First-principles data

- the reactant complex of the gas-phase ligand exchange Ni(EtCp)2 + AlH3 → NiH(EtCp) + AlH2(EtCp), triplet: ωB97X-D3(BJ) entropy at 298 K and 1 bar relative to the separated reactants -153.8 J/(mol K), total Hirshfeld charge on the first reactant's atoms 0.28 e, net spin population on the first reactant's atoms 1.97
- reactant complex of the gas-phase reaction Ru(C2H5)Cp(CO)2 + Si(OH)(OSiH3)3 → RuCp(OH)(CO)2 + Si(OSiH3)3(CH2CH3), singlet; second reactant: a molecular model of a lone silanol; surface modeled: silica: ωB97X-D3(BJ) entropy at 298 K and 1 bar relative to the separated reactants -202.7 J/(mol K), total Hirshfeld charge on the first reactant's atoms 0.04 e
- reactant complex of the gas-phase abstraction Ru(C2H5)Cp(CO)2 + H → Ru(CH3CH)Cp(CO)2 + H2, total electron spin 1/2: ωB97X-D3(BJ) entropy at 298 K and 1 bar relative to the separated reactants -66.3 J/(mol K), total Hirshfeld charge on the first reactant's atoms -0.02 e, net spin population on the first reactant's atoms 0.03
- reactant complex of the gas-phase protolysis Ir(acac)(CO)2 + HN(CH3)2 → Ir(N(CH3)2)(CO)2 + Hacac, singlet; Hacac: acetylacetone (enol), acac: acetylacetonate: ωB97X-D3(BJ) entropy at 298 K and 1 bar relative to the separated reactants -158.5 J/(mol K), total Hirshfeld charge on the first reactant's atoms -0.24 e
- pre-reactive complex of MoO₂I₂ and NH₃ in their gas-phase addition to form MoO(NH₂)(OH)I₂, in the singlet electronic state: ωB97X-D3(BJ) entropy at 298 K and 1 bar relative to the separated reactants -141.0 J/(mol K), total Hirshfeld charge on the first reactant's atoms -0.20 e
- prereaction adduct in the vapor-phase silylation TaF₅ + SiH₂Cl₂ → Ta(SiHCl₂)F₄ + HF, in the singlet electronic state: ωB97X-D3(BJ) entropy at 298 K and 1 bar relative to the separated reactants -146.1 J/(mol K), Ta-Cl distance (additional bond between the two reactants) 2.73 Å, Ta-Cl Mayer bond order (additional bond between the two reactants) 0.31, total Hirshfeld charge on the first reactant's atoms -0.19 e
- product complex of the gas-phase oxygen transfer MoCl4 + N2O → MoOCl4 + N2, on the triplet surface: ωB97X-D3(BJ) entropy at 298 K and 1 bar relative to the separated reactants -93.0 J/(mol K), total Hirshfeld charge on the first reactant's atoms 0.24 e, net spin population on the first reactant's atoms 2.04
- the reactant complex of the gas-phase reaction HF + Si(OCH3)(OSiH3)3 → Si(OH)(OSiH3)3 + CH3F, singlet; second reactant: a molecular model of a methoxy group; surface modeled: silica: ωB97X-D3(BJ) entropy at 298 K and 1 bar relative to the separated reactants -127.9 J/(mol K), total Hirshfeld charge on the first reactant's atoms -0.10 e
- product complex in the Nb(SiH₃)I₄ + SiH₃I silylation channel of the gas-phase NbI₅ + Si₂H₆ reaction, in the singlet electronic state: ωB97X-D3(BJ) entropy at 298 K and 1 bar relative to the separated reactants -158.3 J/(mol K), Nb-H distance (additional bond between the two reactants) 2.04 Å, Nb-H Mayer bond order (additional bond between the two reactants) 0.34, I-Si distance (additional bond between the two reactants) 3.00 Å, I-Si Mayer bond order (additional bond between the two reactants) 0.28, total Hirshfeld charge on the first reactant's atoms 0.00 e
- gas-phase RuF₅ + Si₂H₆ ligand-exchange product complex before dissociation into RuHF₄ and SiH₃SiH₂F, S = 3/2: ωB97X-D3(BJ) entropy at 298 K and 1 bar relative to the separated reactants -123.0 J/(mol K), total Hirshfeld charge on the first reactant's atoms -0.25 e, net spin population on the first reactant's atoms 3.02
- gas-phase SiF₄ + Al(CH₃)₃ ligand-exchange product complex before dissociation into SiF₃CH₃ and Al(CH₃)₂F, in the singlet electronic state: ωB97X-D3(BJ) entropy at 298 K and 1 bar relative to the separated reactants -130.6 J/(mol K), F-Al distance (additional bond between the two reactants) 2.08 Å, F-Al Mayer bond order (additional bond between the two reactants) 0.26, total Hirshfeld charge on the first reactant's atoms -0.15 e
- reactant complex of the gas-phase reaction HfCpCl3 + cyclo[NHSiH2NHSiH2] → Hf(NHSiH2NHSiH2Cl)CpCl2, singlet; second reactant: a molecular model of a silazane ring of two Si; surface modeled: silicon nitride: ωB97X-D3(BJ) (remark: a structure keeps a stray imaginary mode) entropy at 298 K and 1 bar relative to the separated reactants -195.6 J/(mol K)
- the reactant complex of the gas-phase reaction CH3C(O)OH + Si(O)(OSiH3)3 → CH2C(O)OH + Si(OH)(OSiH3)3, doublet; second reactant: a molecular model of a non-bridging oxygen, which is an Si-O radical; surface modeled: silica: ωB97X-D3(BJ) entropy at 298 K and 1 bar relative to the separated reactants -203.6 J/(mol K), O-O distance (additional bond between the two reactants) 2.39 Å, O-O Mayer bond order (additional bond between the two reactants) 0.12, total Hirshfeld charge on the first reactant's atoms 0.15 e, net spin population on the first reactant's atoms 0.12
- the reactant complex of the gas-phase reaction Si(OCH3)3(CH2CH2CH3) + Si(O)(OSiH3)3 → Si(OCH2)(OCH3)2(CH2CH2CH3) + Si(OH)(OSiH3)3, doublet; second reactant: a molecular model of a non-bridging oxygen, which is an Si-O radical; surface modeled: silica: ωB97X-D3(BJ) entropy at 298 K and 1 bar relative to the separated reactants -237.5 J/(mol K), total Hirshfeld charge on the first reactant's atoms 0.13 e, net spin population on the first reactant's atoms 0.06
- reactant complex of the gas-phase oxidative addition Ir(acac)(CO) + H2 → IrH2(acac)(CO), singlet; acac: acetylacetonate: ωB97X-D3(BJ) entropy at 298 K and 1 bar relative to the separated reactants -74.9 J/(mol K), total Hirshfeld charge on the first reactant's atoms 0.02 e
- an intermediate of the gas-phase ligand exchange InCl3 + AlH3 → InHCl2 + AlH2Cl, singlet, with both the old and the new bonds: ωB97X-D3(BJ) entropy at 298 K and 1 bar relative to the separated reactants -138.2 J/(mol K), In-Al distance (additional bond between the two reactants) 2.94 Å, In-Al Mayer bond order (additional bond between the two reactants) 0.19, total Hirshfeld charge on the first reactant's atoms 0.00 e
- gas-phase Rh(CH₂CHCH₂)₃ + AlH₃ ligand-exchange product complex before dissociation into RhH(CH₂CHCH₂)₂ and AlH₂(CH₂CHCH₂), in the singlet electronic state: ωB97X-D3(BJ) entropy at 298 K and 1 bar relative to the separated reactants -137.3 J/(mol K), Rh-Al distance (additional bond between the two reactants) 2.44 Å, Rh-Al Mayer bond order (additional bond between the two reactants) 0.50, Rh-H distance (additional bond between the two reactants) 1.68 Å, Rh-H Mayer bond order (additional bond between the two reactants) 0.46, total Hirshfeld charge on the first reactant's atoms 0.03 e
- the product complex of the gas-phase reaction HfCp2Cl2 + SiH(NH2)3 → HfHCpCl2 + Si(NH2)3(cyclo[CHCHCHCHCH]), singlet; second reactant: a molecular model of a hydride on nitride; surface modeled: silicon nitride: ωB97X-D3(BJ) entropy at 298 K and 1 bar relative to the separated reactants -174.8 J/(mol K), Hf-N distance (additional bond between the two reactants) 2.36 Å, Hf-N Mayer bond order (additional bond between the two reactants) 0.43, total Hirshfeld charge on the first reactant's atoms -0.10 e
- reactant adduct in the vapor-phase ligand-exchange step TaF₅ + Al(CH₃)₂Cl → TaClF₄ + Al(CH₃)₂F, in the singlet electronic state: ωB97X-D3(BJ) entropy at 298 K and 1 bar relative to the separated reactants -183.3 J/(mol K), Ta-C distance (additional bond between the two reactants) 2.36 Å, Ta-C Mayer bond order (additional bond between the two reactants) 0.64, total Hirshfeld charge on the first reactant's atoms -0.05 e
- gas-phase SiCl₄ + Al(CH₃)₃ ligand-exchange product complex before dissociation into SiCl₃CH₃ and Al(CH₃)₂Cl, in the singlet electronic state: ωB97X-D3(BJ) entropy at 298 K and 1 bar relative to the separated reactants -148.5 J/(mol K), Cl-Al distance (additional bond between the two reactants) 2.60 Å, Cl-Al Mayer bond order (additional bond between the two reactants) 0.29, total Hirshfeld charge on the first reactant's atoms -0.04 e
- MoOF₄···SiCl₂ reactant complex on the gas-phase insertion pathway to MoO(SiCl₂F)F₃, in the singlet electronic state: ωB97X-D3(BJ) entropy at 298 K and 1 bar relative to the separated reactants -157.9 J/(mol K), Mo-Cl distance (additional bond between the two reactants) 2.67 Å, Mo-Cl Mayer bond order (additional bond between the two reactants) 0.51, total Hirshfeld charge on the first reactant's atoms 0.09 e
- gas-phase Rh(CH₂CHCH₂)₃ + Si₂H₆ ligand-exchange product complex before dissociation into RhH(CH₂CHCH₂)₂ and CH₂CHCH₂SiH₂SiH₃, in the singlet electronic state: ωB97X-D3(BJ) entropy at 298 K and 1 bar relative to the separated reactants -172.3 J/(mol K), total Hirshfeld charge on the first reactant's atoms 0.06 e
- prereaction complex for gas-phase formation of Al(HCOO)(CH₃)₂ and CH₄ from Al(CH₃)₃ and HCOOH by protonolysis, in the singlet electronic state: ωB97X-D3(BJ) entropy at 298 K and 1 bar relative to the separated reactants -165.5 J/(mol K), total Hirshfeld charge on the first reactant's atoms -0.21 e
- product complex of the gas-phase reaction RuCp2 + Si(NH2)4 → Ru(NHSi(NH2)3)Cp + CpH, singlet; second reactant: a molecular model of an amino group; surface modeled: silicon nitride: ωB97X-D3(BJ) entropy at 298 K and 1 bar relative to the separated reactants -162.0 J/(mol K), Ru-N distance (additional bond between the two reactants) 2.16 Å, Ru-N Mayer bond order (additional bond between the two reactants) 0.48, total Hirshfeld charge on the first reactant's atoms 0.14 e